Q: What does DFT-r2SCAN give for BAs (F-43m) at 3.12% Te occupancy of the As site (1.1×10²¹ Te atoms per cm³) (periodic array of neutral dopants, at the undoped r2SCAN lattice, no spin-orbit coupling) (remark: not checked against measurements)?
A: The Fermi level position above the conduction band edge of the undoped host in the rigid-band approximation (RBA) at the same electron count is 0.301 eV and the DOS at the Fermi level in the rigid-band approximation (undoped host, same electron density) is 6.7e+21 per eV per cm³.

Task: estimate the G0W0@ωB97X-D3(BJ)//ωB97X-D3(BJ) result for gaseous WH2 (name: tungsten dihydride) (remark: not checked against measurements).
Answer: EB of occupied level 1 (numbered from the HOMO, degenerate levels grouped) 8.3 eV, EB of occupied level 2 (numbered from the HOMO, degenerate levels grouped) 8.5 eV, EB of occupied level 3 (numbered from the HOMO, degenerate levels grouped) 8.5 eV, EB of occupied level 4 (numbered from the HOMO, degenerate levels grouped) 10.6 eV, EB of occupied level 5 (numbered from the HOMO, degenerate levels grouped) 11.1 eV and EB of occupied level 6 (numbered from the HOMO, degenerate levels grouped) 11.5 eV

Q: What does r²SCAN molecular dynamics give for one impact of a neutral 25 eV C atom on p(2×2) asymmetric-dimer model of clean Si(100) (incident along the normal, aimed at a point 0.1 Å from the highest Si atom, on a line that passes 0.10 Å from Si at the top and 1.82 Å from Si 1.4 Å below the top, slab at 0 K, depths below the host's highest atom, negative above it) (remark: one trajectory, not a mean)?
A: The E_kin,proj(t = 0.4 fs) is 25.29 eV, the E_kin,proj(t = 3.6 fs) is 25.81 eV, the E_kin,proj(t = 6.6 fs) is 26.98 eV, the E_kin,proj(t = 9.6 fs) is 26.97 eV, the E_kin,proj(t = 13.2 fs) is 3.66 eV and the E_kin,proj(t = 15.1 fs) is 1.91 eV.

Q: What does DFT-r2SCAN give for the Ti-C pair (TiHf–CO) in HZO (HfZrO₄) [Pc] (polar orthorhombic phase, Hf and Zr in alternate (001) planes, charge +2, on the O site with 2 Hf at 2.04 to 2.13 Å and 1 Zr at 2.17 Å) (remark: such values missed their lab check)?
A: The O 1s binding energy shift relative to defect-free bulk in the initial-state approximation (single atom 1.6 Å from the defect centre) is 1.84 eV, the O 1s binding energy shift relative to defect-free bulk in the initial-state approximation (single atom 1.8 Å from the defect centre) is 1.60 eV, the O 1s binding energy shift relative to defect-free bulk in the initial-state approximation (single atom 2.2 Å from the defect centre) is 0.64 eV, the O 1s binding energy shift relative to defect-free bulk in the initial-state approximation (single atom 2.5 Å from the defect centre) is 0.49 eV, the O 1s binding energy shift relative to defect-free bulk in the initial-state approximation (single atom 3.0 Å from the defect centre) is 0.31 eV and the O 1s binding energy shift relative to defect-free bulk in the initial-state approximation (single atom 3.1 Å from the defect centre) is 0.36 eV.

Q: What does RPBE give for N diffusion along the Σ7 (21-30)[0001] symmetric tilt grain boundary in hcp Ru (remark: the same calculation in r2SCAN missed its lab check)?
A: The energy of substitutional N relative to the lowest-energy N configuration there is 0.76 eV and the energy of the N interstitial relative to the lowest-energy N configuration there is 0.00 eV.

Task: estimate the DFT-r2SCAN result for Mn-doped wurtzite ZnO with Mn on 25% of cation sites (stress-free, one quasi-random Zn36Mn12O48 cell, lowest unconstrained path found for polarization reversal in 48 formula units) (remark: not checked against measurements; an electronic state is unsure; a structure has almost no gap, so the k-mesh may be too coarse).
Answer: energy barrier for polarization reversal 58.0 meV per formula unit

Q: What does r²SCAN-D4//ωB97X-D3(BJ) give for gaseous Mo(acac)3⁻ (triplet, anion of: tris(acetylacetonato)molybdenum)?
A: The ΔE_elec (quintet − triplet) is 0.58 eV.

Q: What does RPBE//rev-vdW-DF2 give for B-precovered Mo(321) (16.2 B per nm²) with adsorbed MoO₂Cl₂ (1.11 nm² cell) (remark: the same calculation in rev-vdW-DF2 missed its lab check on clean surfaces; it may split as it lands; an adsorbed state may be short-lived; the search may have missed a lower arrangement of the layer)?
A: The adsorption energy relative to that on the clean surface (positive = destabilized) is 2.26 eV.

Task: estimate the rev-vdW-DF2 result for the band of the symmetric N-H stretch of weakly hydrogen-bonded NH2 bonded to Hf and Si (one mode per cell) at the reacting site before the step N-HfCl2(NH2)* + NH3 → N-HfCl(NH2)2* + HCl (earlier: HfCl4 binds at N-H and loses Cl as HCl, then NH3 replaces the grafted group's Cl with NH2, releasing HCl) on β-Si₃N₄(0001) with 6.0 NH₂/nm² and 6.0 NH/nm² (1.5 nm² cell) (remark: such values missed their lab check in r2SCAN+rVV10).
Answer: harmonic frequency 3380 cm⁻¹

Task: estimate the DLPNO-CCSD(T)/CBS//B3LYP-D4 plus ωB97M-V/SMD solvation result for acid hydrolysis of the Si–H bond in SiH₃-H by aqueous H₃O⁺ (3 further explicit waters, etchant at 1 mol/L, direct path with no adduct) (remark: this method missed its lab check; the change with temperature is unreliable; probably too high, as the hydronium must stay beside the bond).
Answer: base-10 logarithm of the per-bond Eyring rate in s⁻¹ at 80 °C and an etchant concentration of 1 mol L⁻¹ -8.9 and base-10 logarithm of the per-bond Eyring rate in s⁻¹ at 160 °C and an etchant concentration of 1 mol L⁻¹ -6.3

Task: estimate the DD-r²SCAN result for the Cu-C pair (Cuᵢ–C_O) in alpha-quartz silica [P3₂21] (net spin 1 μB at charge +2 and 2 μB at charge +1) (remark: may be a broken-symmetry spin state; the spin is unsure; such values missed their lab check).
Answer: Eem^vert (e⁻ capture, initial q = +2) 6.37 eV, vertical electron photoionization energy of the defect in charge state +1 9.10 eV, vertical photoluminescence energy for hole capture at charge +1 1.48 eV and vertical photoionization energy for hole emission from charge state +2 4.21 eV

Q: What does r²SCAN molecular dynamics give for one impact of a neutral 15 eV Ar atom on amorphous Al₂O₃ bearing F, in a rearranged configuration (incident along the normal, aimed at a point 0.1 Å from the highest atom, which is F, on a line that passes 0.07 Å from F 1.3 Å above the top and 0.98 Å from Al at the top, slab at 0 K, depths below the host's highest atom, negative above it) (remark: the total energy wasn't well conserved; one trajectory, not a mean; a learned potential made the glass)?
A: The E_kin,slab(t = 1.3 fs) is 0.00 eV, the E_kin,slab(t = 8.9 fs) is 0.00 eV, the E_kin,slab(t = 16.7 fs) is 0.11 eV, the E_kin,slab(t = 24 fs) is 2.72 eV, the E_kin,slab(t = 28 fs) is 6.25 eV and the E_kin,slab(t = 63.1 fs) is 8.99 eV.